Calculated properties

## ordered HgGe0.5Si0.5As2 (I-4), -1% axial strain in the [001] direction
r2SCAN meta-GGA results
lowest q = 0 optical phonon frequency ν_opt (minus sign if imaginary): 25.36 1/cm

## In5As3Sb2 (I-4m2)
GGA-PBEsol results
lowest q = 0 optical phonon frequency ν_opt (minus sign if imaginary): 32.29 1/cm
lattice thermal conductivity at 300 K, averaged over x, y and z: 8.549 W/(m·K)
lattice thermal conductivity perpendicular to the c axis at 300 K: 9.721 W/(m·K)
κ_l,avg (300 K, no isotope scattering): 8.570 W/(m·K)